DFT results

VRh3 (Pm-3m, no. 221), uniaxial [001] strain of -1.2% by DFT (LDA) => wavenumber of the lowest-lying optical phonon at the Brillouin zone centre (negative if imaginary) 145.7 1/cm
NaLi2MoF6 (R-3, no. 148), uniaxial [0001] strain of +3%, laterally clamped by LC-ωPBE => wavenumber of the lowest-lying optical phonon at the Brillouin zone centre (negative if imaginary) 100.6 1/cm
SnGe (P63mc) by PET-MAD-S 1.6 (machine-learned potential) (remark: metallic, and in good metals electrons carry most of the heat; the lattice part leaves out scattering by electrons, so may be too high) => isotropic average of the lattice thermal conductivity tensor at 300 K 22.00 W m⁻¹ K⁻¹, phonon thermal conductivity perpendicular to the c-axis at 300 K 22.65 W m⁻¹ K⁻¹, lattice contribution to the c-axis thermal conductivity at 300 K 20.68 W m⁻¹ K⁻¹, isotropic average of the lattice thermal conductivity tensor at 300 K in the absence of isotopic disorder 23.50 W m⁻¹ K⁻¹
ZrAuInSn (Pmmm) by DFT-PBEsol => K_0 110 GPa